Simulation summary

tetragonal zinc gold gallium selenide (Zn2AuGaSe4) (I-42m, #121) was studied in r2SCAN, where its net magnetization equals 0.00 μ_B/atom. tetragonal neodymium palladium platinum oxide (Nd2PdPtO5) (P42/m, #84) was studied in r2SCAN (remark: 4f levels left out), where its calculated smallest direct gap equals 1.51 eV. trigonal Ca6CBi2 (P-3m1, #164) was studied in Boltzmann equation in r2SCAN (remark: without scattering by electrons), where its highest-to-lowest directional ratio of lattice thermal conductivity κl at 300 K obtained by solving the BTE with r2SCAN force constants equals 1.85, its lattice contribution to the thermal conductivity along the least conducting axis at 300 K, calculated by solving the BTE with the r²SCAN functional equals 1.31 W/m·K and its mean κ_lat at T = 300 K obtained by solving the phonon Boltzmann equation with r2SCAN force constants equals 1.68 W/m·K. Within HSE06+D3, Sb2S3 (Pnma) is found to have a calculated smallest direct gap of 1.68 eV and a D_calc of 4.91 g cm⁻³. Experimentally, it has a smallest direct gap of 1.72 eV (single crystal, direct, optical absorption) and a density of 4.63 g/cm³ (stibnite, specific gravity of mineral). Within r2SCAN, cubic zirconium niobium nitride (Zr6NbN8) (Fm-3m, #225) is found to have a D_calc of 6.69 g cm⁻³, a formation energy with respect to competing phases of 26 meV per atom, an E_coh of 7.03 eV/atom and an electronic density of states at the Fermi level N(EF) of 0.26 per eV per atom. Within r2SCAN, the (100) surface of Ni3Ge4 (C2/m) (no spin) is found to have an E_surf of 1.30 J/m^2. K2AuBi (Cmcm) was studied in HSE06, where its calculated energy band gap equals 1.45 eV. Within r2SCAN, tetragonal WBO4 (I41/amd, #141) is found to have a shear modulus G of 125 GPa and a Young's modulus of elasticity of 327 GPa.